First-principles data

an isolated pair of neutral Ge and Y atoms (lowest electronic state found, classical scattering by the repulsive part of the potential, by centre-of-mass energy) was studied in scalar-relativistic PBE0 (remark: not checked against measurements), where its momentum-transfer cross section at 100 eV equals 4.42 Å², its momentum-transfer cross section at 300 eV equals 2.68 Å², its momentum-transfer cross section at 1000 eV equals 1.44 Å² and its momentum-transfer cross section at 3000 eV equals 0.766 Å².
a free-standing (011) slab of monoclinic (P21/c) ZrO2 with 8 cation layers (surface loading of 3 NH3 for every 38 Å² of each face) was studied in PBEsol on r2SCAN+rVV10 geometries (remark: not checked against measurements; sensitive to the arrangement of H), where its absolute vacuum-level difference between the two surfaces equals 0.00 eV.
A surface Si atom (bonded to Si and 4 Ti, and to Si of the adsorbate; level with the adsorbate-free surface's top heavy atom; one of 2 alike) beside reacted SiH2Cl2 (split into SiH2 (on Si and Ti) and 2 × Cl (on Ti)) on clean C54 TiSi2(001) surface (areal coverage of 0.64 per square nanometer) was studied in RPBE ΔSCF on r2SCAN+rVV10 geometries (remark: its lab check passed, but had no case like this; the thin slab distorts; the surface is metastable, as it has a lower form; other products may be lower), where its Si 2p3/2 core-level binding energy (CLBE, Fermi-level reference, aligned to one measured peak) equals 99.25 eV and its Si 2p3/2 relative binding energy (substrate line set to zero) equals 0.17 eV.
Within transition-state theory on optB88-vdW//r2SCAN+rVV10, Mo(C6H6)2 adsorbed on a full inhibitor layer of acetylacetone (enol) (bound by Hacac → C5H7O2* + ½ H2; 3.3 per nm²) on bare Mo(110) (1.54 nm² cell, gas at 10 Pa) (remark: not checked against measurements; a structure isn't fully relaxed; with estimated vibrations) is found to have a log10(θ) at adsorption-desorption equilibrium for the intact molecule, 250 °C, reactions ignored of -6.9.
the reaction TiCpCl3* + AlCl2* → TiCpCl2* + AlCl3* on Al-terminated Al3Ti(110) was studied in optB88-vdW//rev-vdW-DF2 (remark: this method puts whole depositions too far uphill), where its reaction energy E_rxn, non-interacting separate adsorbates equals -0.97 eV.
Within scalar-relativistic r2SCAN, an isolated neutral Ga–Os atom pair (lowest state found, φ defined by V(r) = (Z_1Z_2e²/4πε_0r)φ(r)) (remark: not checked against measurements; lacks spin-orbit coupling, which matters here) is found to have a ratio of the interatomic potential to the unscreened nuclear Coulomb repulsion at 1.6 Å of 0.000429, a ratio of the interatomic potential to the unscreened nuclear Coulomb repulsion at 1.8 Å of 8.42e-05, a ratio of the interatomic potential to the unscreened nuclear Coulomb repulsion at 2 Å of -8.73e-05 and a ratio of the interatomic potential to the unscreened nuclear Coulomb repulsion at 2.2 Å of -0.000177.
a regular Zn-O bond near the interface of amorphous HfO2 on amorphous InGa3Zn2O8 (0.3 Å into the amorphous HfO2 from interface 1, total charge 0, reaction: Zn-O + H2O → Zn-OH + H-O) was studied in DFT-r2SCAN (remark: one path at one site in one model; not checked against measurements), where its energy of the initial state with respect to the neutral site plus free H2O equals -0.23 eV, its energy of the transition state with respect to the neutral site plus free H2O equals 0.86 eV and its energy of the reaction-path end point relative to the neutral site and H2O at infinite separation equals 0.12 eV.
Within transition-state theory with Eckart tunneling on ωB97M-V//ωB97X-D3(BJ), the gas-phase protolysis ScCp3 + HCOOH → Sc(HCOO)Cp2 + CpH (remark: this method missed its lab check on rates; overstated, as the saddle lies below the reactants) is found to have a log₁₀ reaction probability per collision (100 °C, high-pressure limit) of 0.0, a log₁₀ reaction probability per collision (200 °C, high-pressure limit) of -0.2, a log₁₀ reaction probability per collision (300 °C, high-pressure limit) of -0.8 and a log₁₀ reaction probability per collision (400 °C, high-pressure limit) of -1.3.
Within LAK on r2SCAN geometries, an O atom (bonded to 3 In at 2.07 to 2.11 Å) in a-InGaZnO (In:Ga:Zn = 2:2:1) (undefected host, quenched structure no. 8) (remark: such values missed their lab check; a learned potential made the glass) is found to have a C_Q(¹⁷O) of 3.39 MHz.
Within DFT-r2SCAN, a Zn atom (bonded to 4 O at 1.92 to 2.11 Å) in amorphous In-Ga-Zn oxide (In:Ga:Zn = 2:1:1) (defect-free, quenched sample 7) (remark: such values missed their lab check; a learned potential made the glass) is found to have a ⁶⁷Zn quadrupole coupling constant (C_Q) of 22.3 MHz and a η (EFG) of 0.83.
one Re atom adsorbed on free-standing monolayer h-BN with a six-atom (one-ring) hole whose 6 rim atoms are each capped by one H was studied in HSE06+rVV10 on r2SCAN+rVV10 geometries (remark: the same calculation in r2SCAN+rVV10 missed its lab check; a second code binds it more weakly; a lower state that displaces an atom of the sheet isn't counted), where its E_b at the lowest-energy site, relative to the free atom (positive = bound) equals 0.14 eV.
Within r2SCAN+rVV10, the reaction C (second layer) + Si (top layer) → C (top layer) + Si (second layer) (direct exchange between the top two layers; the two bonded atoms swap places directly, with no adatom or vacancy to help) on hydrogen-passivated silicon (001) 2×1 surface at −1.5% strain parallel to the surface (slab model with a 2.29 nm² lateral cell) (remark: not checked against measurements) is found to have a ΔE_rxn of -0.32 eV.
Within r2SCAN-D4//ωB97X-D3(BJ), the gas-phase dissociation AlCl2(SMe) → AlCl(SMe) + Cl (remark: not checked against measurements) is found to have a bond strength (BDE, 0 K) of 4.92 eV.
wurtzite Al0.67Sc0.33N containing 8.33 at.% yttrium relative to total cations ((0001) film, 0% biaxial strain, one Al28Sc16Y4N48 SQS) was studied in DFT (LDA) (remark: the same calculation in r2SCAN+rVV10 missed its lab check), where its electromechanical coupling coefficient k_t² equals 27.2 %.
Within CCSD(T)//ωB97X-D3(BJ), the gas-phase dissociative electron attachment e⁻ + SbO(OH)2 → Sb(OH)2 + O⁻ (remark: not checked against measurements) is found to have a thermochemical threshold at 0 K of 1.85 eV.
Be_{Co} in α-Co was studied in RPBE (remark: this method missed its lab check), where its relaxation volume ΔV_rel equals -3.0 Å^3, its dE_f/dε for biaxial strain in the (001) plane, tension positive equals 59 meV/% and its slope of defect formation energy vs. axial tensile strain, uniaxial stress in the [100] direction equals 17 meV/%.